Task: estimate the DFT (r2SCAN) result for orthorhombic ScZnGe in Pnma, orthorhombic.
Answer: plasma frequency 3.12 eV, vF,rms 3.21 ×10⁵ m/s, ρλ 17.8 ×10⁻¹⁶ Ω m², smallest principal plasma frequency 2.89 eV, maximum plasma frequency 3.36 eV and ρλ product along the best axis 15.5 ×10⁻¹⁶ Ω m²

Q: What does DFT (r2SCAN) give for monoclinic ZnIn4Ga5 in C2, monoclinic?
A: The mean Bader atomic volume of zinc is 16.4 Å³, the mean Bader atomic volume of indium is 23.7 Å³ and the mean Bader atomic volume of gallium is 20.1 Å³.

Task: estimate the r2SCAN + SOC result for tetragonal K5CuO2Se in P4/mmm, tetragonal.
Answer: spin-splitting energy ΔE (VB) 0.00 meV, α (VB spin splitting) 0.00 eV Å, conduction-electron spin splitting 0.00 meV and CB spin-splitting coefficient α 0.00 eV Å

Task: estimate the r2SCAN+U result for BaMn(CO3)2 in R-3.
Answer: Ba 5p electron count per atom (filled states) 6.0, DOS-weighted average of E − E_VBM over occupied Ba 5p states -11.58 eV, Mn 3d electron count per atom (filled states) 5.2, DOS-weighted average of E − E_VBM over occupied Mn 3d states -2.02 eV, C 2p electron count per atom (filled states) 1.4 and DOS-weighted average of E − E_VBM over occupied C 2p states -6.89 eV

Q: What does DFT (r2SCAN) give for tetragonal U2SnN2 in I4/mmm, tetragonal?
A: The ε2 at 3 eV excluding the intraband (Drude) term is 13 and the ε2 at 5 eV excluding the intraband (Drude) term is 7.0.

Task: estimate the DFT (r2SCAN) result for trigonal RhIr2O6 in P321, trigonal.
Answer: Rh 4d electron count per atom (filled states) 7.1, DOS-weighted average of E − EF over occupied Rh 4d states -3.22 eV, Ir 5d electron count per atom (filled states) 6.7, DOS-weighted average of E − EF over occupied Ir 5d states -3.78 eV, O 2p electron count per atom (filled states) 4.8 and DOS-weighted average of E − EF over occupied O 2p states -5.10 eV

Task: estimate the DFT (r2SCAN) result for tetragonal CaRhAs in I4_1md, tetragonal.
Answer: Rh–As nearest-neighbor distance 2.37 Å and Ca–Rh nearest-neighbor distance 3.09 Å

Q: What does r2SCAN shifted to the HSE06 gap give for tetragonal Hf2Ni2InBi in I-42d, tetragonal?
A: The theoretical optical absorption onset relative to Eg is 0.46 eV, the direct absorption onset at α = 10 μm⁻¹ is 1.33 eV, the absorption coefficient at 589 nm from direct transitions is 48 per μm and the ideal solar cell efficiency η (thickness L = 0.5 μm, direct absorption) is 5.7 %.

Q: What does r2SCAN+U+rVV10 give for trigonal HgMnTiI6 in P312, trigonal?
A: The volume is 34.4 Å3/atom.

Q: What does DFT (r2SCAN) give for hexagonal Mg4NiCu in P6_222, hexagonal?
A: The Ni 3d electron count per atom (filled states) is 9.2, the DOS-weighted average of E − EF over occupied Ni 3d states is -1.49 eV, the Cu 3d electron count per atom (filled states) is 9.8 and the DOS-weighted average of E − EF over occupied Cu 3d states is -3.34 eV.

Q: What does DFT (r2SCAN) give for orthorhombic DyAsTe in Pnma, orthorhombic?
A: The CBM effective mass is 0.20 mₑ.

Q: What does DFT (r2SCAN) give for tetragonal CuFeCrO4 in P4_122, tetragonal?
A: The Curie point Tc is 343 K, the mean-field critical temperature is 513 K, the Curie–Weiss temperature is -498 K, the spin-wave bandwidth is 154 meV, the quadratic spin-wave dispersion coefficient is 892 meV Å² and the Aex is 4.9 pJ/m.

Task: estimate the DFT (r2SCAN) result for trigonal PdPtTeO6 in P-31c, trigonal.
Answer: ratio of bulk modulus to shear modulus 2.14, speed of longitudinal sound waves 5.41 km s⁻¹, shear sound velocity 2.90 km s⁻¹, average speed of sound 3.24 km s⁻¹, Debye temperature 422 K and minimum phonon thermal conductivity 1.2 W/m·K

Q: What does r2SCAN+rVV10 give for orthorhombic PuHgInSb in Pmmm, orthorhombic?
A: The density of states at the Fermi energy including spin-orbit interaction is 0.67 per eV per atom.

Task: estimate the DFT (r2SCAN) result for tetragonal TaMo6 in I4/mmm, tetragonal.
Answer: dNN(Mo–Mo) 2.71 Å and Ta–Mo nearest-neighbor distance 2.78 Å

Task: estimate the r2SCAN + SOC result for monoclinic C4H5O2N3 in P2_1, monoclinic.
Answer: spin-splitting energy ΔE (VB) 0.00 meV and conduction-electron spin splitting 0.00 meV

Q: What does DFT (r2SCAN) give for orthorhombic IrZnIn in Pmmm, orthorhombic?
A: The mean Bader atomic volume of iridium is 22.1 Å³, the mean Bader atomic volume of zinc is 14.9 Å³ and the mean Bader atomic volume of indium is 20.0 Å³.

Q: What does r2SCAN+rVV10 give for BaSr2GaO in P4/mmm?
A: The mean Bader effective charge QB of Ba is 1.10 e, the mean Bader effective charge QB of Sr is 1.29 e, the mean Bader effective charge QB of Ga is -2.14 e and the mean Bader effective charge QB of O is -1.54 e.

Q: What does DFT (r2SCAN) give for Y2ZrIn3 in P4/mmm?
A: The mean interband ε″ (800–2500 nm) is 24.

Task: estimate the DFT (r2SCAN) result for orthorhombic YAg3 in Pmmn, orthorhombic.
Answer: G-modulus 25.5 GPa, modulus of elasticity 69.5 GPa, Poisson ratio 0.36, theoretical density 8.53 g/cc, hydrostatic bulk modulus 84.7 GPa and universal elastic anisotropy index 0.32

Q: What does DFT (r2SCAN) give for AgSnSbS4 in Imma?
A: The Sb quadrupolar coupling constant CQ (absolute value) is 29.3 MHz and the highest zero-field quadrupole resonance frequency of the Sb nuclei is 8.01 MHz.

Task: estimate the DFT (r2SCAN) result for BaAg6Sn4 in P-6m2.
Answer: Ag–Sn nearest-neighbor distance 2.81 Å and Ba–Sn nearest-neighbor distance 3.59 Å

Q: What does r2SCAN+rVV10 give for triclinic C20H13BrO5 in P-1, triclinic?
A: The mean Bader atomic volume of carbon is 9.4 Å³, the mean Bader atomic volume of hydrogen is 6.1 Å³, the mean Bader atomic volume of oxygen is 15.3 Å³ and the mean Bader atomic volume of bromine is 34.2 Å³.

Task: estimate the r2SCAN+rVV10 shifted to the HSE06 gap result for trigonal Rb3Li2NpCl9 in P-3m1, trigonal.
Answer: ordinary index no at 589 nm (E ⊥ c) 1.73 and refractive index nc at 589 nm 1.75